First-principles data

DFT-r2SCAN gives CdO4Te in P2/c a density of 6.59 g/cc and an atomisation energy per atom of 3.63 eV/atom. DFT-PBE gives Al2B6Li in P6/mmm a density of 2.76 g/cc, a ΔE vs. competing phases of 21 meV atom⁻¹, an atomisation energy per atom of 5.25 eV/atom and a density of states at the Fermi level of 0.16 per eV per atom. DFT-r2SCAN gives IrNdSi3 in I4mm a bulk modulus B0 of 135 GPa. the learned potential PET-OMATPES, at its own relaxed structure and not DFT's gives Ca2FeGa6 in Fm-3m a MLIP-relaxed volume of 18.83 A^3/atom, a MLIP formation energy (MLIP-relaxed structures) of -0.376 eV/atom and a MLIP energy above competing phases (MLIP-relaxed structures) of 69 meV atom⁻¹. r2SCAN+rVV10 gives GdTe3 in Cmcm a largest local moment of 7.07 μB, a volume magnetization μ0M of 0.00 T, an abs((N_↑ − N_↓)/(N_↑ + N_↓)) at EF of 0.0 % and an energy change from FM to the most stable non-FM ordering of -4 meV per magnetic atom. DFT-PBE gives SbSeU in P4/nmm a density of 9.63 g/cc, a ΔE vs. competing phases of -61 meV atom⁻¹, an atomisation energy per atom of 4.67 eV/atom and a density of states at the Fermi level of 1.41 per eV per atom. DFT-r2SCAN gives GdZnGa in P63mc a modulus of elasticity in shear of 60 GPa and an E of 143 GPa. r2SCAN+rVV10 predicts that Na2CdSe2 in Pnma has a computed band gap Eg of 1.7 eV. DFT-r2SCAN predicts that Li4O4Pb in Cmcm has a reaction energy for O2 evolution of 2.34 eV per molecule and a relative mass loss Δm/m0 for the first O2 release step of 2.7 %. r2SCAN+U predicts that hexagonal FeInO3 has a net spin moment of 0.0 Bohr magnetons per atom. DFT-PBE gives CuGaI4 in I-4 a density of 4.28 g/cc and an atomisation energy per atom of 2.31 eV/atom. an optimally tuned hybrid (PBE-based) gives defect chalcopyrite CdGa2S4 a tuned SR EXX fraction of 29.0 % and a spread of the Wannier function used for tuning of 2.61 Å².